Computed values

amorphous oxide with a metal composition of In:Ga:Zn = 3:1:1, O atom (bonded to 3 In; 3.83 Å from the defect) at an O vacancy holding one H (charge -1; as H on metal; the missing O was bonded to 2 In and 2 Zn; nearest metals Zn at 1.7 Å, In at 2.2 Å, Zn at 2.3 Å, In at 2.6 Å and Zn at 3.7 Å); r²SCAN (remark: such values missed their lab check; a learned potential made the glass; it may ionize in a larger cell; metals trap two of the electrons, and in HSE06 such forms are almost never as stable as charge +1); quadrupole coupling C_Q of ¹⁷O 5.39 MHz; field-gradient asymmetry η 0.44
clean In-adatom InN(0001)-(2×2) surface, reaction NH2N(CH3)2(g) → NH2* + N(CH3)2* (dissociative adsorption; NH2 goes to the In rest atom and N(CH3)2 to the In adatom) at an adatom and the nearest rest atom (bare In and bare In), lateral cell area of 1.30 nm²; RPBE//r²SCAN+rVV10 (remark: r2SCAN+rVV10 missed its lab check on barriers; its electronic state is in doubt); transition-state energy (relative to the separated reactants) 0.25 eV; reverse barrier 2.21 eV
ReAl6 (Cmcm), Re-rich by 0.2 at.%; PBEsol + dilute-defect thermodynamics (remark: the same calculation in r2SCAN missed its lab check on diffusion in compounds); effective activation energy at 300 °C of diffusion by the Al vacancy, formation plus migration (along c) 1.42 eV; effective activation energy at 300 °C of diffusion by the Al interstitial, formation plus migration (along c) 2.01 eV
alpha-Al2O3, Mg-F pair (Mg_Al–F_O), charge +1, spin 1/2, about C1 symmetry, nucleus: Al with 6 O at 1.82 to 2.08 Å, 2.08 Å from the atom with the most spin; DD-PBE0 on HSE06 geometries (remark: HSE06, which gave the structure, may spread the hole too far); quadrupole coupling eQVzz/h of ²⁷Al 4.19 MHz; net spin on the atom (in its Voronoi cell) -0.005 electrons
PtSe2 under ZrSSe (S-Zr-Se from the bottom), AbC AcB-stacked bilayer, stacking listed bottom to top, anions in uppercase, layers strained to a common in-plane lattice constant; optB86b-vdW (remark: not checked against measurements; sensitive to the choice of valence shells); interlayer spacing between the facing atomic planes 3.030 Å
wet-etch step in which aqueous OH⁻ breaks the Ge-O bond of the GeO2 cluster model Ge(OH)3-OGe(OH)3, no extra explicit H2O, [etchant] = 1 M, associative mechanism; ωB97M-V/C-PCM//B3LYP-D4 (remark: this method missed its lab check; with so few waters the barrier may be far off); Gibbs energy barrier at 25 °C (largest rise from the reactants or any minimum reached first) 31.9 kJ/mol; log10 of the Eyring rate per bond in s⁻¹ (25 °C, 1 mol/L of etchant) 7.2
polar orthorhombic (Pca21) HfO2 with Mg on 6.25% of the cation sites and Mo on 6.25% of the cation sites, stress-free, one quasi-random Hf28Mg2Mo2O64 cell; LDA (remark: not checked against measurements); Hill bulk modulus 217 GPa; Hill shear modulus 110 GPa
bond scission step CCHCHCHC* → CCHCHCC* + H* on the Al/Ir-terminated (110) facet of IrAl decorated with Al adatoms at 15.6 nm⁻², lateral cell area: 1.02 nm²; optB88-vdW//rev-vdW-DF2 (remark: not checked against measurements; the surface itself rearranges); reaction energy (each species adsorbed separately) 0.71 eV
F diffusion along the Σ3 (110) twist grain boundary in bcc Mo; GGA-PBEsol (remark: the same calculation in r2SCAN missed its lab check); activation energy including any defect formation (along [1-12]) 0.64 eV; activation energy including any defect formation (along [1-1-1]) 0.71 eV; activation energy in the easiest direction minus the bulk's -0.02 eV; activation energy in the easiest direction minus the bulk's, plus the segregation energy -0.71 eV
the reaction Al(CH2CHCH2)(C2H5)* → Al(CH2CHCH2)* + C2H5* on Al-terminated Ni2Al3(10-11); optB88-vdW//rev-vdW-DF2 (remark: this method puts whole depositions too far uphill); reaction energy (each species adsorbed separately) -0.18 eV
gas-phase reaction of Cu(acac)2 with SiHCl3 to form Cu(SiCl3)(acac) and acetylacetone (Hacac), Hacac: acetylacetone (enol), acac: acetylacetonate; r²SCAN-D4//ωB97X-D3(BJ) (remark: not checked against measurements); reaction enthalpy at 298 K 98.5 kJ/mol
clean (-111) face of m-ZrO2, reaction TiCl4 → TiCl3* + Cl* (dissociative adsorption), lateral cell size 1.33 nm²; rev-vdW-DF2//r²SCAN+rVV10 (remark: not checked against measurements); adsorption energy before reaction (negative if bound) -2.63 eV; reaction energy (from the separated reactants to the product) -2.57 eV; reaction energy (from the separated reactants to the product, at the best site found) -2.68 eV
SiHMe3 adsorbed on bare In0.5Ga0.5As(110), not dissociated, surface concentration 0.69E14 cm-2; HSE06-D3//r²SCAN+rVV10 (remark: the same calculation in r2SCAN+rVV10 missed its lab check; the alloy is an ordered stand-in); adsorption energy (negative if bound) -0.83 eV
shorted PbZr0.5Ti0.5O3-based FeCAP (P4mm phase, (001) orientation) with Al(001) electrodes, 16 cation planes thick, ending in (Zr,Ti)O2 below and PbO above, ordered alloy, fcc Al strained to fit the film, abrupt single-domain model, polarized toward the top interface; r²SCAN+rVV10 (remark: not checked against measurements); mean out-of-plane polar cation-anion offset in the bulk 0.42 Å
reaction IrCp(CO)2* → Ir(CO)2* + (Cp)* on Ir(111) precovered with 1.2 (Cp) per nm², lateral cell area: 1.61 nm²; harmonic transition-state theory on r²SCAN+rVV10//rev-vdW-DF2 (remark: the same calculation in rev-vdW-DF2 missed its lab check on clean surfaces' barriers; an adsorbate's ring lies on the surface, and has nearly left its metal; may be too fast, as any rise to the separated fragments isn't counted); log10 of the forward rate constant in s⁻¹ (200 °C) 8.4; log10 of the forward rate constant in s⁻¹ (300 °C) 9.3; log10 of the forward rate constant in s⁻¹ (400 °C) 10.0
the reaction Rh(acac)(cod)* → Rh(acac)* + cod* on Rh(111) precovered with 0.6 acac per nm², 1.57 nm² cell, acac: acetylacetonate, cod: 1,5-cyclooctadiene; r²SCAN+rVV10//rev-vdW-DF2 (remark: the same calculation in rev-vdW-DF2 missed its lab check on clean surfaces' barriers; the clean surface's value is doubtful; DFT didn't follow the whole path; the slab's lower magnetic state isn't used); energy of the transition state less that on the clean surface, both relative to the gas 0.49 eV
reaction Ni(Me-amd)2* → Ni(CH3NC(CH3)NCH2)(Me-amd)* + H* on Ni/Si-terminated NiSi(010) (axes b < a < c), Me-amd: N,N'-dimethylacetamidinate; harmonic transition-state theory on r²SCAN+rVV10//rev-vdW-DF2 (remark: the same calculation in rev-vdW-DF2 missed its lab check on barriers; the surface itself rearranges; the barrier may be too low, as DFT didn't follow the whole path); log10 of the forward rate constant in s⁻¹ (200 °C) 2.2; log10 of the forward rate constant in s⁻¹ (300 °C) 4.1; log10 of the forward rate constant in s⁻¹ (400 °C) 5.5; log10 of the backward rate constant in s⁻¹ (300 °C, per site at unit coverages) -0.6; log10 of the reaction probability per collision from the gas (300 °C) 0.0
hydrolytic cleavage of the aluminum–nitrogen bond of the AlN model compound Al(OH)2(H2O)-NHAl(OH)2(H2O) facilitated by aqueous NH3, 1 M etchant, +3 explicit H2O, hydrolytic cleavage; ωB97M-V/SMD//B3LYP-D4 (remark: this method missed its lab check; includes the metal's uptake of water; the metal may hold too few waters; forms with a further bridge, which can be much lower, were left out); Gibbs energy of the transition state relative to the separated reactants (Al-N breaks, 25 °C) 22.5 kJ/mol; Gibbs energy of the product complex relative to the separated reactants (25 °C) -72.0 kJ/mol
amorphous In-Ga-Zn oxide (In:Ga:Zn = 3:2:1), O atom (bonded to 2 In and 1 Ga; 3.40 Å from the defect) at interstitial H (charge -1; as a hydroxyl; nearest metals Ga at 2.3 Å, Ga at 2.6 Å, Zn at 2.6 Å, Ga at 2.7 Å and In at 2.9 Å); r²SCAN (remark: such values missed their lab check; a learned potential made the glass; it may ionize in a larger cell; metals trap two of the electrons, and in HSE06 such forms are almost never as stable as charge +1); quadrupole coupling C_Q of ¹⁷O 3.79 MHz; field-gradient asymmetry η 0.46
Si0.5Ge0.5(100) surface with OH bound to the Si atom and H to the Ge atom of each dimer, on alternating sides of the row, surface Si atom (bonded to Si and 2 Ge, and to C of the adsorbate; 1.5 Å below the adsorbate-free surface's top heavy atom) beside reacted AlMe3 (split into C2H7AlO (with OH from the slab, with no bond to the surface) and CH3 (on Si)), surface concentration Γ = 0.82 nm⁻²; r²SCAN ΔSCF on r²SCAN+rVV10 geometries (remark: its lab check passed, but had no case like this; one random arrangement of the alloy; other products may be lower); core-level Si 2p3/2 binding energy (from the vacuum level of the adsorbate-free surface, calibrated to one measured line) 103.91 eV; core-level Si 2p3/2 binding-energy shift (relative to the substrate's own line) 0.27 eV; initial-state part of the Si 2p3/2 shift (relative to the substrate's own line) 0.04 eV; final-state (screening) part of the Si 2p3/2 shift (relative to the substrate's own line) 0.23 eV
anatase TiO2 (I4_1/amd), substitutional Co impurity at the Ti site, M_tot = 2 μ_B at q = +1, M_tot = 1 μ_B at q = 0; HSE (remark: the same atoms are lower as another defect; the carrier changes its orbital on the way; the host also self-traps holes; from an extrapolated curve; such barriers missed their lab check, and real ones can be far lower); classical capture barrier from the configuration-coordinate curves (hole capture at charge 0) 0.03 eV; Marcus capture barrier (hole capture at charge 0) 0.02 eV
indium gallium oxide (amorphous, 1 In per 2 Ga), O atom (bonded to 1 In and 2 Ga; 2.56 Å from the defect) at interstitial H (charge -1; as a hydroxyl; nearest metals Ga at 2.4 Å, Ga at 2.4 Å, Ga at 2.5 Å, In at 2.6 Å and Ga at 3.1 Å); HSE06 on r²SCAN geometries (remark: such values missed their lab check; a learned potential made the glass; metals trap two of the electrons, and in HSE06 such forms are almost never as stable as charge +1; includes a lasting rearrangement of the glass); quadrupole coupling C_Q of ¹⁷O 6.14 MHz
a single Ag adatom at a close-packed step of Nb(110); GGA-PBEsol (remark: the same calculation in r2SCAN+rVV10 missed its lab check on barriers); hopping barrier on the upper terrace 0.270 eV; hopping barrier along the step's foot 0.279 eV; barrier for descending the step by a hop, from its upper edge 0.531 eV; Ehrlich-Schwoebel barrier by a hop (descent saddle less terrace saddle) 0.393 eV; barrier for descending the step by exchange, from its upper edge 1.028 eV; Ehrlich-Schwoebel barrier by exchange (descent saddle less terrace saddle) 0.890 eV
parallel bilayer of CdI2-type CaBr2 sliding from AbC AbC to AbC BcA stacking, bottom-up stacking notation, uppercase anions; optB86b-vdW (remark: not checked against measurements); lattice constant (fixed at the lone layer's) 4.204 Å
trivalent Ge center back-bonded to two Ge atoms and one O atom near the Ge(001)/HfO2 interface, 0.4 Å into the Ge from interface 2, the lower (001) face of Ge against HfO2, total charge 0, reaction: among the atoms of Ge-H + HF, a step that breaks Ge-H, O-Hf, Hf-O, O-H and Hf-F and forms Ge-F, Hf-O and H-H; r²SCAN (remark: one path at one site in one model; an end point may not be fully relaxed; may include a change elsewhere in the stack; the path dips below its start; not checked against measurements); energy of the initial state relative to the neutral passivated site alone and HF in the gas -1.16 eV
gallium zinc oxide (amorphous, 2 Ga per 1 Zn), Ga atom (bonded to 4 O at 1.80 to 1.89 Å), sample 6, generated by quenching, no defect introduced; LAK on r²SCAN geometries (remark: such values missed their lab check; a learned potential made the glass); quadrupole coupling C_Q of ⁷¹Ga 22.1 MHz
pristine InP (110) facet, C atom (in CH3O; bonded to 3 H and O) of the adsorbed product of the step MeOH → OMe* + H* (MeOH dissociates at a bond to H), surface concentration Γ = 0.68 nm⁻²; PBEsol ΔSCF on r²SCAN+rVV10 geometries (remark: its lab check passed, but had no case like this; the product may have lower forms); core-level C 1s binding energy (from the vacuum level of the adsorbate-free surface, calibrated to one measured line) 289.95 eV
Al2O3 on (0001) GaN, Al atom (bonded to 5 O at 1.81 to 1.92 Å; 2.3 Å from the defect's centre; 4.4 Å into the amorphous Al2O3 from the interface at the Ga face (0001) of GaN) at interstitial H (charge +1; 5.3 Å into the amorphous Al2O3 from the interface at the N face (000-1) of GaN) in a stack; HSE06 ΔSCF (remark: atoms' shifts narrowly missed their lab check; one small model of the interface; the glass has partly ordered; includes a wider rearrangement of the stack; the frozen core made Al's shifts 12% off in test molecules); core-level Al 2p binding-energy shift (relative to the mean line inside the amorphous Al2O3 without the defect) -0.04 eV
amorphous oxide with a metal composition of In:Ga:Zn = 2:3:1, In atom (neighbours O at 2.11, 2.18, 2.18 and 2.20 Å; H at 1.79 Å; nearest metal Ga at 2.82 Å; 1.79 Å from the defect) at interstitial H (charge -1; as H on metal; nearest metals In at 1.8 Å, In at 2.1 Å, Ga at 2.7 Å, Ga at 2.8 Å and In at 3.2 Å); LAK ΔSCF on r²SCAN geometries (remark: not checked against measurements; a learned potential made the glass; the structure isn't a minimum in HSE06; usually not the lowest form at this charge; includes a lasting rearrangement of the glass; without the cell's charged background, about 0.2 eV higher per unit of positive charge); core-level In 3d binding-energy shift (relative to its element's mean in the defect-free film) 0.32 eV
the reaction AlCpCl2* → AlCpCl* + Cl* on Al/Ru-terminated RuAl(110); rev-vdW-DF2 (remark: this method puts whole depositions too far uphill; an adsorbate's ring lies on the surface, and has nearly left its metal); reaction energy (each species adsorbed separately) 0.29 eV
thermal ALD of Co on Co(0001) from Co(iPr-amd)2, then O2, then NH3, doses: 10 Pa for 2 s then 100 Pa for 10 s then 100 Pa for 10 s, with 5 s purges, iPr-amd: N,N'-diisopropylacetamidinate; a mean-field microkinetic model on optB88-vdW//rev-vdW-DF2 (worse than guessing on published processes) (remark: this model missed its lab check; the precursor already loosens a ligand as it lands; the model has no sink for the precursor's carbon, so any that stays limits growth; no sign that the precursor is stable; saturation is unsure, as dense layers rebuild the surface); highest temperature of the ALD window (scanned from 50 to 400 °C) 400 °C
inward diffusion of O at the Ti(0001) surface, 1.9 O atoms/nm², from its most stable site on the surface to that up to 2.15 Å deep; r²SCAN+rVV10 + harmonic transition-state theory on rescaled rev-vdW-DF2 geometries and vibrations (remark: the same calculation in rev-vdW-DF2 missed its lab check; magnetic, but relaxed without spin); log10 of the rate constant in s⁻¹ (200 °C) -5.3; log10 of the rate constant in s⁻¹ (300 °C) -2.1; log10 of the rate constant in s⁻¹ (400 °C) 0.2